YZrSe₂ (R3̄m), wavelength: 633, thickness: 10; PBEsol, from the optical spectrum; intraband plasma energy ħω_p 5.77 eV
Ba₂MgCd₂ (Immm); r²SCAN+rVV10; D_calc 4.91 g/cm3; cohesive energy Ec 2.04 eV per atom